First-principles data

Sc on Hf's site near the interface of amorphous HfO2 on amorphous InGaZn4O7, 0.7 Å into the amorphous HfO2 from interface 1, at a site bonded to 5 O by HSE (remark: one site in one model; a metastable level; this method missed its lab check) → E$_{t}$ − E$_{v}$ (0/-1), a-InGaZn$_{4}$O$_{7}$ 1.44 eV, E$_{c}$ − E(0/-1), amorphous InGaZn$_{4}$O$_{7}$ 1.03 eV, E$_{t}$ − E$_{v}$ (0/-1), a-HfO$_{2}$ 1.16 eV, E$_{c}$ − E(0/-1), amorphous HfO$_{2}$ 4.39 eV
interstitial F near the interface of amorphous Al2O3 on amorphous InGaZn4O7, 0.1 Å into the amorphous Al2O3 from interface 1, bonded to 1 Al + 1 Zn at charge +1, bonded to 2 Al at charge -1 by HISS (remark: one site in one model; a metastable level in HSE06; includes a wider rearrangement of the stack; involves a charge at which the stack's own anions bond to each other; the defect moves or rebonds away from this site; not converged with the cell's size; the same calculation in HSE06 missed its lab check) → E$_{t}$ − E$_{v}$ (+1/0), a-InGaZn$_{4}$O$_{7}$ 1.46 eV